Simulation summary

At the GGA-PBE level, the (001) surface of Cu3Al2 in C2/m (12.9 Å film) shows a workfunction of 4.20 eV.

At the DFT-LDA level, the (111) surface of fluorite-type Al2Cu in Fm-3m (13.2 Å film) shows a workfunction of 4.37 eV.